- Ni4Y2GeP3 [P-4m2, No. 115]: r2SCAN compression modulus 150 GPa
- PtCu4Zn4 [I4/mmm]: r2SCAN compression modulus 148 GPa
- V4MnFe [C2/m]: r2SCAN compression modulus 103 GPa
- AuRh3La2Ge4 [P-4m2, No. 115]: r2SCAN compression modulus 130 GPa